Simulation summary

compound, symmetry, system, method, Seebeck coefficient at 900 K (doping 1e+18 per cm³) [μV/K], Seebeck coefficient at 900 K (doping 1e+19 per cm³) [μV/K], Seebeck coefficient at 900 K (doping 1e+20 per cm³) [μV/K], Seebeck coefficient at 900 K (doping 1e+21 per cm³) [μV/K]
tetragonal Bi2Sr5OS, #123, n-type conduction, HSE06 + SOC, -534, -356, -181, -89